Compound & Space group & System & Method & Remark & Result & measured \\
\hline
Co-Pt compound Co24Pt5 & No. 217 & nitrogen interstitial (N_i) & r²SCAN & - & binding energy of a single interstitial N atom -0.79 eV; relaxation volume Ω_rel of an interstitial nitrogen atom 6.1 Å3; change in total magnetization of the cell upon insertion of one N atom 0.38 Bohr magnetons & - \\
Ni6AlTe2 (nickel aluminum telluride) & No. 107 & - & r²SCAN & - & site magnetic moment (max.) 0.24 Bohr magnetons; saturation magnetisation μ_0M_s 0.00 T; modulus of the electron spin polarization P(EF) 0.00 % & - \\
Co7Ge (cobalt germanide) & No. 25 & chlorine interstitial (Cl_i) & r²SCAN & - & relaxation volume Ω_rel of an interstitial chlorine atom 24.6 Å3; change in total magnetization of the cell upon insertion of one Cl atom 0.45 Bohr magnetons & - \\
KAsSe2 & No. 9 & - & HSE & - & theoretical bandgap 2.29 eV & - \\
Pb4SBr6 & Cm & - & r2SCAN+rVV10 & - & average volume per atom 30.5 Å³/atom & - \\
Zn-Ga compound Zn2Ga & No. 139 & - & r2SCAN+rVV10 & - & total magnetic moment per atom 0.00 Bohr magnetons per atom & - \\
Pr3GaO6 (praseodymium gallium oxide) & No. 36 & - & r2SCAN+rVV10 & - & volumetric mass density 6.42 g/cc; energy relative to competing phases -2 meV per atom & - \\
SrLa2WO7 (strontium lanthanum tungsten oxide) & No. 14 & - & HSE & - & theoretical Eg^dir 4.53 eV & - \\
La-Pd compound La3Pd4 & No. 148 & (14-50) slab & r²SCAN & - & surface energy 0.94 J/m^2 & - \\
Mn-Ni-Al compound MnNi6Al & No. 123 & (112) slab & r²SCAN & - & H adsorption energy (r2SCAN) -0.78 eV; r2SCAN-calculated adsorption energy E_ads for CO -2.126 eV; r2SCAN adsorption energy of H relative to that of CO 1.34 eV & - \\
BaNi2Al3 & Cmcm & (110) surface, no spin & r²SCAN & - & surface energy 0.98 J/m^2 & - \\
RhIr4 & I4/m & - & r2SCAN+rVV10 & - & theoretical bandgap 0.00 eV & - \\
AlS (aluminum monosulfide) & No. 160 & - & r²SCAN & - & Eb (hydrogenic donor) 243.5 meV; donor Bohr radius 4.5 Å; static relative permittivity εr screening a point charge 6.6 & - \\
Magnéli phase V5O9 (10-2) & - & - & r2SCAN+U+rVV10 & - & surface energy 1.07 J/m^2 & - \\
ZrSb (zirconium antimonide) & No. 194 & (10-12) slab & r²SCAN & - & WF 3.52 eV & - \\
ordered In0.875Ga0.125P & No. 216 & - & DD-r2SCANH with spin-orbit coupling & - & theoretical bandgap 1.50 eV & - \\
YBi15O24 (yttrium bismuth oxide) & No. 6 & - & r²SCAN & - & formation energy per atom -1.42 eV per atom & - \\
Cu2O(SO4) (copper oxysulfate) & No. 12 & - & r²SCAN & - & energy lowering from the most stable collinear to a non-collinear spin structure 0.0 meV per magnetic atom; stabilisation energy of non-collinear magnetic order at fixed crystal structure 0.6 meV per magnetic atom; energy gain of noncoplanar order over the lowest coplanar or collinear state 0.0 meV per magnetic atom; energy lowering from the trial's own spin structure to the most stable one found, whether collinear or non-collinear 0.0 meV per magnetic atom; net magnetization per magnetic atom after relaxation of the spin directions 0.00 Bohr magnetons; μ₀M (noncollinearity allowed) 0.00 T & - \\
CaAl2Si6O16 (11-1) & No. 1 & - & r²SCAN & may be polar & surface energy 1.50 J/m^2 & - \\
Ti4SnO10 (titanium tin oxide) & No. 2 & - & r2SCAN+rVV10 & - & formation energy per atom -3.07 eV per atom & - \\
BaSr3Sb2O & No. 107 & - & HSE & - & theoretical Eg^dir 1.34 eV; theoretical band-gap energy (incl. SOC) 1.13 eV & - \\
zinc blende ZnSe & No. 216 & - & QSGW with the vertex & - & quasiparticle band gap from QSGW including vertex corrections 2.90 eV; Eg^dir (QSGW + vertex) 2.90 eV & band gap 2.82 eV (zincblende, direct), band gap 2.58 eV (sphalerite, at Γ) \\
Na2Ge3P3 & No. 12 & - & r²SCAN & - & total magnetic moment per atom 0.00 Bohr magnetons per atom & - \\
Zn2OS & I-42d & - & r2SCAN+rVV10 & - & average volume per atom 15.1 Å³/atom & - \\